Within MACE-MPA-0 (machine-learned potential), Ti5Ga (space group Cmmm) is found to have a bulk modulus B0 of 113 GPa.